Computed values

AsNa (001) (#14)
functional: r2SCAN+rVV10
surface energy per unit area: 0.39 J/m2

BaCuFeGe$_2$Ni (#187)
functional: r²SCAN
mean atomic volume: 18.7 Å³/atom